Formula  Space group  System  Method  Remark  Result
WSi2  I4/mmm, #139  C11b structure, [001] tension at a constant hydrostatic pressure of 4 GPa, other stress components relaxed, stress and strain relative to the hydrostatic state  RPBE  not checked against measurements; in r2SCAN an instability sets in before the peak  ideal tensile strength σ_ideal at the first Cauchy stress maximum 37.3 GPa; nominal tensile strain at the stress maximum 17.5 %
amorphous In-Ga-Zn oxide (In:Ga:Zn = 3:2:1)  -  O atom (bonded to 1 In, 2 Ga and 1 Zn; 3.18 Å from the defect) at an O vacancy (charge 0; the missing O was bonded to 2 In and 2 Ga; nearest metals In at 1.9 Å, Ga at 2.2 Å, In at 2.3 Å, Ga at 2.4 Å and In at 2.9 Å)  LAK on r²SCAN geometries  such values missed their lab check; a learned potential made the glass  ¹⁷O quadrupolar coupling constant C_Q 3.01 MHz
the reaction Zr(CH3)(Cp)* → Zr(CH3)* + (Cp)* on Si-terminated ZrSi2(021) (axes c < a < b)  -  -  harmonic transition-state theory on RPBE//rev-vdW-DF2  -  log10 k_fwd (s⁻¹) at 200 °C -5.8; log10 k_fwd (s⁻¹) at 300 °C -2.3; log10 k_fwd (s⁻¹) at 400 °C 0.2; common logarithm of the rate constant of the back reaction in s⁻¹ per site, at 300 °C and unit coverages 5.8
amorphous In-Ga-Zn oxide (In:Ga:Zn = 3:1:2)  -  O atom (bonded to 2 In and 1 Zn; to 2 In and 2 Zn without the defect; 3.11 Å from the defect) at an O vacancy (charge +2; the missing O was bonded to 3 In and 1 Zn; nearest metals Zn at 1.9 Å, In at 2.3 Å, In at 2.4 Å, In at 2.6 Å and In at 3.4 Å)  r²SCAN  such values missed their lab check; a learned potential made the glass; includes a lasting rearrangement of the glass  ¹⁷O quadrupolar coupling constant C_Q 5.12 MHz; η (EFG) 0.35
zb-Ga0.75Sc0.25N with 4.17% of the cation sites and 4.17% of the N sites left vacant for charge compensation  -  stress-free, Ga34Sc12N46 SQS supercell, one configuration  r²SCAN  -  lattice parameter a 4.608 Å
bare Ir(111) slab  -  Cl atom (bonded to 3 Ir of the surface; one of 2 alike) of the adsorbed product of the step SiH2Cl* → SiH2* + Cl* (earlier: SiH2Cl2 dissociates at its bond to Cl), adsorbed at an areal density of 0.98/nm²  PBEsol ΔSCF on r²SCAN+rVV10 geometries  its lab check passed, but had no case like this; one H had left the Si atom beforehand, which the equation doesn't show; the product may have lower forms  BE(Cl 2p3/2) relative to the Fermi edge with single-line experimental calibration 198.78 eV
wurtzite-type CoO(0001) surface with a bridging OH coverage of 5.7 nm⁻² (model of the native oxide of Co)  -  reaction Ru(tmm)(CO)3 → C7H5O3Ru* + H* (by C-H scission, and then H2O leaves to the gas; Ru(tmm)(CO)3 = tricarbonyl(trimethylenemethane)ruthenium) at a full inhibitor layer of acetic acid (bound by AcOH + OH* → C2H3O2* + H2O; 5.7 per nm²), less one molecule per cell,, 10 Pa gas pressure, 1.40 nm² cell  transition-state theory on optB88-vdW//r²SCAN+rVV10  not checked against measurements; from a constrained structure, not a true saddle; the highest top is that of the by-product's leaving; the true top may be higher; this method nearly closes the oxide's gap; with estimated vibrations  log10 of the net rate per site in s⁻¹ at 150 °C, for this reaction in the absence of competing ones -13.2; log10 of the net rate per site in s⁻¹ at 250 °C, for this reaction in the absence of competing ones -10.9; log10 of the net rate per site in s⁻¹ at 350 °C, for this reaction in the absence of competing ones -9.2
CH3Cl(ads) → CH3(ads) + Cl(ads) on the Mo(110) surface  -  -  rev-vdW-DF2  not checked against measurements  surface reaction energy ΔE, each adsorbate in its own cell -2.51 eV
amorphous In-Ga-Zn oxide (In:Ga:Zn = 5:1:6)  -  Zn atom (neighbours O at 1.92, 1.94 and 1.99 Å; H at 1.79 Å; nearest metal Ga at 3.06 Å; 1.79 Å from the defect) at interstitial H (charge 0; as H on metal; nearest metals Zn at 1.7 Å, Zn at 1.8 Å, Ga at 2.9 Å, In at 3.0 Å and Zn at 3.1 Å)  HSE06 on r²SCAN geometries  a learned potential made the glass; the structure isn't a minimum in HSE06; the isotropic part lacks core polarization; this form is never the stable one in HSE06  contact hyperfine coupling to the Zn-67 nucleus -63.9 MHz; smallest-magnitude principal value of the ⁶⁷Zn hyperfine tensor -50.7 MHz; ⁶⁷Zn hyperfine tensor eigenvalue of second-largest magnitude -62.0 MHz; zinc-67 principal hyperfine parameter A of largest magnitude -79.0 MHz
gaseous S3  -  name: trisulfur  binary-encounter-Bethe (BEB) theory on Hartree-Fock orbitals with an ωB97M-V threshold  -  total electron-impact ionization cross section at the peak 10.4 Å²
the reaction Ti(CH3CH(CH3)O)(NH)* → Ti(CH3CH(CH3)OH)N* on N/Ti-terminated TiN(100)  -  -  RPBE//rev-vdW-DF2  -  E_TS − E_IS, with the adsorbed reactant as initial state 2.06 eV
amorphous In-Ga-Zn oxide (In:Ga:Zn = 3:1:1)  -  In atom (bonded to 5 O; 2.69 Å from the defect) at interstitial H (charge -1; as H on metal; nearest metals In at 1.9 Å, In at 2.0 Å, In at 2.7 Å, Zn at 2.9 Å and In at 3.2 Å)  LAK on r²SCAN geometries  such values missed their lab check, which had only other elements; a learned potential made the glass; usually not the lowest form at this charge; includes a lasting rearrangement of the glass  QCC C_Q for In-115 213 MHz
dissociation of adsorbed CH3O into adsorbed CH3 and an adsorbed O atom on Si-terminated PtSi(011) (axes b < a < c)  -  -  rev-vdW-DF2  -  stretched C-O bond length in the TS geometry (bond breaking) 2.12 Å; imaginary frequency of the transition state (magnitude, rigid slab) 602 cm^-1; Bader charge on the adsorbate in the transition state (net) -1.04 e; ZPE correction to the forward barrier -0.08 eV
the gas-phase insertion SiBr4 + SiCl2 → SiBr3SiBrCl2  -  -  transition-state theory with Eckart tunneling on PBE0-D3(BJ)//ωB97X-D3(BJ)  the same calculation in ωB97M-V missed its lab check on rates; may be far slower at low pressure  log10 of the bimolecular rate constant in cm³/(molecule·s) at 100 °C (high-pressure limit) -17.8; log10 of the bimolecular rate constant in cm³/(molecule·s) at 200 °C (high-pressure limit) -17.2; log10 of the bimolecular rate constant in cm³/(molecule·s) at 300 °C (high-pressure limit) -16.8; log10 of the bimolecular rate constant in cm³/(molecule·s) at 400 °C (high-pressure limit) -16.5
interstitial H near the interface of GeO2 on Ge(001)  -  2.4 Å into the amorphous GeO2 from interface 1, bonded to 1 O at charge +1, bonded to 1 O at charge -1  TASK  one site in one model; one charge is only metastable; the H stays a proton, with its electrons on the stack's own atoms; the same calculation in HSE06 missed its lab check  thermodynamic transition level ε(0/-1) relative to the Ge valence band maximum -0.08 eV
Re on Hf's site beside a vacancy of S in free-standing monolayer 1T-HfS2  -  -  dielectric-dependent range-separated hybrid r²SCAN  a further charge may be stable  preferred charge state when the Fermi level lies at the middle of the band gap 1 e; most positive thermodynamically stable charge 2 e; minimum stable defect charge q_min -1 e